DFT results

r²SCAN+rVV10 gives triclinic K2TeS4 (P1) a ΔE_f of -0.64 eV atom⁻¹.

DFT-r2SCAN predicts that Ti2AlN (P63/mmc) has a ΔE_f of -1.29 eV atom⁻¹.

DFT-r2SCAN gives orthorhombic scandium cobalt germanide Sc6Co2Ge (Immm) a ΔE_f of -0.36 eV atom⁻¹.

DFT-r2SCAN predicts that orthorhombic intermetallic Sc6Au5Cd (Cmmm) has a ΔE_f of -0.77 eV atom⁻¹.